When monoclinic CsRuF5 (cesium ruthenium fluoride) in C2/c is calculated with r2SCAN shifted to the HSE06 gap, the refractive index at 589 nm (along b) is 1.64, the refractive index at 589 nm (perpendicular to the bc plane) is 1.65 and the refractive index at 589 nm (along c) is 1.88.
When monoclinic C6H7Br2NO in P2_1/c is calculated with r2SCAN+rVV10 shifted to the HSE06 gap, the refractive index at 589 nm (at 32° from c) is 1.61, the refractive index at 589 nm (along b) is 1.72 and the refractive index at 589 nm (at 50° from a) is 1.79.
We ran r2SCAN shifted to the HSE06 gap on tetragonal InAlF4 (indium aluminum fluoride) in I4/mcm and found that its refractive index at 589 nm (across c) is 1.92 and its refractive index at 589 nm (along c) is 1.73.
We ran r2SCAN+U shifted to the HSE06 gap on KLi2CeCl6 in R3 and found that its refractive index at 589 nm (across c) is 1.64 and its refractive index at 589 nm (along c) is 1.63.
We ran r2SCAN shifted to the HSE06 gap on trigonal K3PaGe2O8 in P-3m1 and found that its refractive index at 589 nm (across c) is 1.75 and its refractive index at 589 nm (along c) is 1.79.
When rhombohedral RbNaIn2Br6 (rubidium sodium indium bromide) in R3 is calculated with r2SCAN+rVV10 shifted to the HSE06 gap, the refractive index at 589 nm (across c) is 2.40 and the refractive index at 589 nm (along c) is 2.19.
We ran r2SCAN shifted to the HSE06 gap on dmitryivanovite (CaAl2O4) and found that its refractive index at 589 nm (at 13° from a) is 1.65, its refractive index at 589 nm (along b) is 1.66 and its refractive index at 589 nm (at 18° from c) is 1.67. When it is measured, the refractive index is 1.643 (at 589 nm).
We ran r2SCAN shifted to the HSE06 gap on orthorhombic NaCuF4 (sodium copper fluoride) in Cmc2_1 and found that its refractive index at 589 nm (along a) is 1.95, its refractive index at 589 nm (along b) is 1.77 and its refractive index at 589 nm (along c) is 1.78.